First-principles data

Q: What does SevenNet-0 (machine-learned potential) give for Al2In4AsSb5 (P3m1)?
A: The bulk modulus B0 is 42 GPa.

Q: What does PET-MAD-S 1.6+D3(BJ) (machine-learned potential) give for NbP (I41md) (under biaxial strain of -4.5% in the (100) plane, other dimensions fixed)?
A: The E_strain is 83.97 meV per atom and the ⟨σ∥⟩ (tension positive) is -21.21 GPa.